Simulation summary

1. amorphous InGaZnO4, O atom (bonded to 1 In, 1 Ga and 2 Zn at 1.84 to 2.30 Å), defect-free, quenched sample 1: r2SCAN with semicore states (remark: such values missed their lab check; a learned potential made the glass) quadrupole coupling C_Q of ¹⁷O -3.56 MHz